{"formula": "TaAlMgSrO6", "sg": "No. 216", "xc": "DFT-r2SCAN", "remark": "doubtful: it includes the strain energy of another functional's geometry", "mixing enthalpy with respect to Fm-3m Sr2AlTaO6 and Fm-3m Mg2AlTaO6 [meV per atom]": 10.41}